Simulation summary

HSE06+D3 gives an atomically thin sheet of LaHCl2 [R3m] (2-layer stack) a calculated band gap of 5.82 eV.

HSE06 hybrid DFT gives an Al3CuPd2(101) slab [P4/mmm] (8.6 Å thick film) a calculated band gap of 0.00 eV.

DFT (PBEsol) predicts that the (010) surface of La5CoAu2 [Pbam] (12.4 Å film) has a calculated band gap of 0.00 eV.

r2SCAN meta-GGA gives Pt6FeCr [P4/mmm] a calculated band gap of 0.00 eV.